First-principles data

Q: What does r2SCAN with the coupling to phonons give for Li2RhH3 (Immm) (spin-orbit: if heavy)?
A: The Sommerfeld coefficient γ (r2SCAN, SOC-corrected where applicable) is 2.53 mJ/(mol K²).

Task: estimate the AMSET without the carriers' screening of phonons (r2SCAN's bands fitted to HSE06's, with spin-orbit coupling) result for Li6Hf2Zr5TiNi8In6Pb2 (Cm) (temperature: 300, bands: hse06, carriers: electrons, doping: 19).
Answer: n-type carrier mobility at 300 K computed with AMSET 126 cm²/(V s), second-best-axis μn at 300 K computed with AMSET 132 cm²/(V s), Fröhlich scattering fraction for electrons in the impurity-free crystal at 300 K 96 %, Fröhlich scattering rate for electrons in the pristine material at 300 K 18.4 per ps, electron mobility at n = 10¹⁹ cm⁻³ and 300 K (AMSET) 87 cm²/(V s) and σ (AMSET, ne = 10¹⁹ cm⁻³, T = 300 K) 140 S/cm